We ran SCAN on Sr2Mn2O5 (No. 123) (relaxed from Cmmm) (remark: not the ground state) and found that its net spin moment is 0.8 Bohr magnetons per atom.

When Pb2HfNbO6 (No. 123) (+2.25% biaxial strain in (100), no Poisson relaxation) is calculated with DFT-PBEsol (remark: doubtful), the DOS near EF (about ±0.2 eV) is 0.351 states/eV per atom.

When ZrSiC2 (No. 8) (external pressure of 3 GPa) is calculated with DFT-PBE (remark: doubtful: the gap is so narrow that the bands may be inverted), the average electron effective mass is 1.73 m0.

We ran SCAN on HfTiN (Cmmm) (-1.5% uniaxial strain along [100], other dimensions held) and found that its DOS near EF (about ±0.2 eV) is 0.432 states/eV per atom.

When AlTaO4 (No. 36) is calculated with DFT-PBE (remark: doubtful), the mh* (harmonic average over directions) is 1.335 m0.

When ScGa2AlO6 (No. 146) is calculated with PW91, the calculated smallest direct gap is 3.977 eV.

We ran DFT (r2SCAN) on VSn3S7Se (No. 156) ((0001) plane strained biaxially by -2%) and found that its calculated Eg is 0.0 eV.

We ran PBE+D3(BJ) on WMoSSe3 (No. 156) (uniaxially strained by +2% along [11-20]) and found that its mh* (harmonic average over directions) is 0.785 m0, its energy difference ΔE with respect to the unstrained lattice is 4.349 meV atom⁻¹ and its axial stress under uniaxial loading (tensile positive) is 3.606 GPa.

When Pt6Si2Ge (No. 174) (+5.4% [0001]/[11-20] shear strain) is calculated with DFT-PBEsol, the DOS near EF (about ±0.2 eV) is 0.204 states/eV per atom, the energy difference ΔE with respect to the unstrained lattice is 11.76 meV atom⁻¹ and the shear stress is 4.649 GPa.

When Al6P3AsSb2 (No. 6) is calculated with DFT-PBEsol, the average volume per atom is 24 A^3/atom.

We ran DFT-PBEsol on CdZnCl4 (No. 82) and found that its lattice parameter a is 5.633 Å, its lattice parameter c is 10.52 Å, its calculated density is 3.180 g/cc and its mean nearest-neighbour (NN) spacing is 2.298 Å.

When TiNiAl (No. 38) is calculated with DFT (LDA), the net spin moment is 0.1 Bohr magnetons per atom.